hybrid DFT (HSE06) gives a defect pair of O-site F and O-site Cl (FO–ClO) in sapphire (Al2O3) (charge -1, spin 1/2, about C1 symmetry, nucleus: Cl with 4 Al at 2.20 to 2.43 Å and 1 F at 2.37 Å, part of the defect, 2.43 Å from the atom with the most spin) (remark: this charge is never the stable one; the isotropic part lacks core polarization; in a test radical the isotropic part was over 25% off the all-electron value) an isotropic ³⁵Cl hyperfine coupling a of 20.0 MHz and an axial ³⁵Cl hyperfine coupling b (A∥ = a + 2b) of 1.47 MHz.